The (010) surface of LiInSe2 (space group Pna21) (12.8 Å film) was studied in DFT (PBE), where its ionization energy equals 6.04 eV.
Within DFT (PBE), a (11-20)-oriented surface of silicon-XII (H-terminated 16.5 Å slab) is found to have an ionization energy of 4.38 eV.